Computed values

Formula; Symmetry; Theory; Enthalpy of formation [eV per atom]
Ca₂H₂Te; I4/mmm; r2SCAN+rVV10; -1.17